compound, space group, theory, shear modulus [GPa], Young's modulus [GPa], measured
Y3O3BrCl2, Pmmn, r2SCAN, 26, 61, -
Nb2B3, Cmcm, r2SCAN, 220, 527, -
PbHgF6, R-3, r2SCAN+rVV10, 10, 27, -
Ta3Os, Fm-3m, r2SCAN, 99, 265, -
Mg2TiO4, Pnma, r2SCAN, 58, 150, -
rock-salt NaCl, Fm-3m, r2SCAN, 17, 43, "shear modulus = 14.7 GPa (halite, 298 K), Young's modulus = 40 GPa (polycrystal, hot forged)"
NiAl2GeO6, R3, r2SCAN+U, 135, 341, -
Cs2NaLuH6, Fm-3m, PBE, 12, 29, -
SrBi2O6, P-31m, r2SCAN, 38, 98, -
CaZnOSe, P63mc, r2SCAN, 33, 86, -
Ti2N2ClF, P21/m, r2SCAN+rVV10, 37, 91, -
Fe2O3, Pbca, r2SCAN+U, 93, 244, "Fe2O3 (hematite, R-3c): shear modulus = 91 GPa (298 K, isotropic average), Young's modulus = 275 GPa"